DFT results

RbCaSb (P4/nmm) | DFT-HSE06 | magnetic moment per atom: 0.00 μ_B/atom